Calculated properties

ordered InSe0.75S0.25 in R3m was studied in r2SCAN+rVV10, where its enthalpy of formation equals -0.7 eV/atom.

Within DFT-r2SCAN, In2SnSrZn in I4mm is found to have an enthalpy of formation of -0.4 eV/atom.

Within r2SCAN+rVV10, CuZn2AlS4 in I-42m is found to have an enthalpy of formation of -1.0 eV/atom.

Within DFT-r2SCAN, F4Ga2MnO2 in P42/mnm is found to have an enthalpy of formation of -2.5 eV/atom.

B2Be2CaFNaO6 in Cc was studied in DFT-r2SCAN, where its enthalpy of formation equals -2.9 eV/atom.

Within DFT-r2SCAN, Ag3Ga8Tb3 in Immm is found to have an enthalpy of formation of -0.5 eV/atom.

Within r2SCAN+rVV10, AuCsTe in Pmma is found to have an enthalpy of formation of -0.8 eV/atom.

La3MgN in Pm-3m was studied in DFT-PBEsol, where its enthalpy of formation equals -0.6 eV/atom.

Within DFT-r2SCAN, CFPa in R-3m is found to have an enthalpy of formation of -2.0 eV/atom.

Within DFT-r2SCAN, MoNiP in P-62m is found to have an enthalpy of formation of -0.6 eV/atom.

Sc4SbTe3 in Cmmm was studied in DFT-PBEsol, where its enthalpy of formation equals -1.1 eV/atom.

zinc-blende BePo in F-43m was studied in r2SCAN+rVV10, where its enthalpy of formation equals -0.1 eV/atom.

Cu2Se4SiZn in Pmn21 was studied in HSE06+D3, where its enthalpy of formation equals -0.5 eV/atom.

kiddcreekite (Cu6S8SnW) was studied in DFT-r2SCAN, where its enthalpy of formation equals -0.5 eV/atom.

Within r2SCAN+rVV10, MgAs2 in P21/c is found to have an enthalpy of formation of -0.4 eV/atom.

Ba2GeP2 in P21/c was studied in HSE06+D3, where its enthalpy of formation equals -1.1 eV/atom.